DFT results

## CaMg₁₅ (P-6m2, #187)
DFT (r2SCAN) results
ε2 at 0.5 eV excluding the intraband (Drude) term: 163
ε2 at 0.75 eV excluding the intraband (Drude) term: 118
ε2 at 1 eV excluding the intraband (Drude) term: 58
ε2 at 1.25 eV excluding the intraband (Drude) term: 28
ε2 at 1.5 eV excluding the intraband (Drude) term: 16
ε2 at 2 eV excluding the intraband (Drude) term: 7.2

## FeAl₂ (Cmcm, #63)
DFT (r2SCAN) results
mean atoms-in-molecules (AIM) basin volume for Fe: 20.8 Å3
mean atoms-in-molecules (AIM) basin volume for Al: 9.5 Å3

## LiGdCu₂F₈ (I422, #97)
r2SCAN+U results
average QTAIM charge of Li: 0.94 e
average QTAIM charge of Gd: 2.36 e
average QTAIM charge of Cu: 1.42 e
average QTAIM charge of F: -0.77 e

## C₈H₄F₄N₂O₄ (C2/c, #15)
r2SCAN+rVV10 results
average QTAIM charge of C: 0.38 e
average QTAIM charge of H: 0.15 e
average QTAIM charge of O: -0.48 e
average QTAIM charge of N: 0.48 e
average QTAIM charge of F: -0.67 e

## Cs₂Co₂PdSe₄ (Fmmm, #69)
r2SCAN+rVV10 results
electric field gradient Vzz at Cs: -6.25 ×10²¹ V/m²
EFG asymmetry (Cs): 0.36
unsigned quadrupole coupling constant (QCC) of Cs: 0.519 MHz
frequency of the uppermost Cs NQR line: 0.110 MHz
electric field gradient Vzz at Co: 10.9 ×10²¹ V/m²
EFG asymmetry (Co): 0.57

## Sc₃CSb (Pm-3m, #221)
DFT (r2SCAN) results
ε2 at 0.5 eV excluding the intraband (Drude) term: 6.9
ε2 at 0.75 eV excluding the intraband (Drude) term: 12
ε2 at 1 eV excluding the intraband (Drude) term: 26
ε2 at 1.25 eV excluding the intraband (Drude) term: 20
ε2 at 1.5 eV excluding the intraband (Drude) term: 15
ε2 at 2 eV excluding the intraband (Drude) term: 8.4

## Rb₂OsBrCl₆ (P-1, #2)
r2SCAN+rVV10 results
calculated energy gap: 0.47 eV

## CsGdMgTe₃ (Cmcm, #63)
hybrid DFT (HSE06) results
calculated minimum direct band gap: 2.52 eV
calculated band gap including spin-orbit coupling: 2.04 eV

## La₃SeS₂ (Immm, #71)
r2SCAN+rVV10 results
G: 39.4 GPa
modulus of elasticity in tension: 102 GPa
negative ratio of transverse to axial strain: 0.30
theoretical density: 5.92 g/cm3
bulk modulus (K): 83.2 GPa
AU: 3.0

## GaAl₂Te₃ (C2/m, #12)
r2SCAN+rVV10 shifted to the HSE06 gap results
principal index of refraction at λ = 589 nm with vibration direction 35° from c: 3.11
index of refraction along b at a wavelength of 589 nm: 3.13
real part of the refractive index at 589 nm with the electric field 51° off the a axis: 3.20

## germanium dioxide (GeO₂) (Fddd, #70)
DFT (r2SCAN) results
valence-band separation Ev1 − Ev2: 0.00 eV

## Sc4CuAu3 (R-3m)
DFT (r2SCAN) results
average QTAIM charge of Sc: 1.63 e
average QTAIM charge of Cu: -1.06 e
average QTAIM charge of Au: -1.82 e

## Ca2CrN3 (P-1)
DFT (r2SCAN) results
G: 54.4 GPa
modulus of elasticity in tension: 140 GPa
negative ratio of transverse to axial strain: 0.29
theoretical density: 3.55 g/cm3
bulk modulus (K): 105 GPa
AU: 0.89

## Cs₄Pd(PO₄)₂ (P-1, #2)
DFT (r2SCAN) results
average QTAIM charge of Cs: 0.89 e
average QTAIM charge of Pd: 0.79 e
average QTAIM charge of P: 3.82 e
average QTAIM charge of O: -1.50 e

## Fe2Pd8Ge (C2/m)
hybrid DFT (HSE06) results
calculated energy gap: 0.00 eV

## Ti₂FeNiBi₂ (I-42d, #122)
DFT (r2SCAN) results
volume per atom: 18.4 Å3/atom

## Rb₂YbCdAs₂ (P-4m2, #115)
r2SCAN+rVV10 results
compression modulus: 28 GPa

## NaBa₄Pu₃O₁₂ (C2/m, #12)
r2SCAN+U results
minimum Pu–O interatomic distance: 1.99 angstrom
minimum Na–O interatomic distance: 2.40 angstrom
minimum Ba–O interatomic distance: 2.67 angstrom

## SrBi2SnO6 (R3)
r2SCAN shifted to the HSE06 gap results
refractive index extrapolated to infinite wavelength: 2.21
optical permittivity ε_opt: 4.88
index of refraction at 589 nm: 2.30
long-wavelength birefringence: 0.048
birefringence Δn at 589 nm: 0.060
Abbe value: 18

## Y₅Ge₃C (P6₃/mcm, #193)
DFT (r2SCAN) results
real part of the relative permittivity at 633 nm: 7.2
imaginary part of the dielectric function at 633 nm: 13

## Ta₂PtC (R-3m, #166)
DFT (r2SCAN) results
mean atoms-in-molecules (AIM) basin volume for Ta: 12.3 Å3
mean atoms-in-molecules (AIM) basin volume for Pt: 21.2 Å3
mean atoms-in-molecules (AIM) basin volume for C: 10.8 Å3

## LiCeCuS₃ (P2₁/m, #11)
DFT (r2SCAN) results
unsigned quadrupole coupling constant (QCC) of Cu: 1.33 MHz
frequency of the uppermost Cu NQR line: 0.737 MHz

## BaSr₂RuO₅ (Immm, #71)
DFT (r2SCAN) results
electric field gradient Vzz at Ba: 14.8 ×10²¹ V/m²
EFG asymmetry (Ba): 0.04
unsigned quadrupole coupling constant (QCC) of Ba: 84.5 MHz
frequency of the uppermost Ba NQR line: 42.3 MHz
electric field gradient Vzz at Sr: -6.32 ×10²¹ V/m²
EFG asymmetry (Sr): 0.38

## Na₅TlBr₆ (C2/m, #12)
r2SCAN+rVV10 results
mean atoms-in-molecules (AIM) basin volume for Na: 9.8 Å3
mean atoms-in-molecules (AIM) basin volume for Tl: 30.3 Å3
mean atoms-in-molecules (AIM) basin volume for Br: 42.0 Å3